* breakdown of CH₃C(O)₂CHC(C)O already adsorbed on iridium (100) into CH₃C(O)O* and CHC(C)O*: rev-vdW-DF2 (remark: not checked against measurements) reaction energy (each species adsorbed separately) -0.70 eV
* gas-phase formation of RhH₃ and HCl from RhH₂Cl and H₂ by protonolysis: collision-limit rate theory on ωB97M-V//ωB97X-D3(BJ) (remark: this method missed its lab check on rates; no saddle was found, and the real rate may be far lower) log10 of an upper bound on the reaction probability per collision (100 °C, high-pressure limit) -3.5, log10 of an upper bound on the reaction probability per collision (200 °C, high-pressure limit) -2.8, log10 of an upper bound on the reaction probability per collision (300 °C, high-pressure limit) -2.4, log10 of an upper bound on the reaction probability per collision (400 °C, high-pressure limit) -2.1